Simulation summary

α-cristobalite SiO<sub>2</sub>(101) with 4.9 Q³ silanols/nm², C atom (in C5H15N2O3Sn; bonded to 3 H and O) of the adsorbed product of the step O-SnMe(NMe2)2* + O3 → O-Sn(NMe2)2(OOOMe)* (earlier: SnMe(NMe2)3 binds at O-H and loses NMe2 as HNMe2), coverage 0.61 × 10¹⁴ cm⁻² by r2SCAN ΔSCF on r2SCAN+rVV10 geometries (remark: not checked against measurements; the product may have lower forms) => core-level C 1s binding-energy shift (relative to C bonded to 3 H and Sn in gaseous SnMe(NMe2)3) 2.03 eV, initial-state part of the C 1s shift (relative to C bonded to 3 H and Sn in gaseous SnMe(NMe2)3) 1.87 eV, final-state (screening) part of the C 1s shift (relative to C bonded to 3 H and Sn in gaseous SnMe(NMe2)3) 0.16 eV